DFT results

| crystal | space group | system | method | remark | energy of substitution [eV] |
|---|---|---|---|---|---|
| HfZrSe<sub>2</sub>Te<sub>2</sub> | P-3m1 | hafnium-site niobium (NbHf), 1 of 4 replaced | r²SCAN+rVV10 | doubtful: it includes the strain energy of another functional's geometry | 1.48 |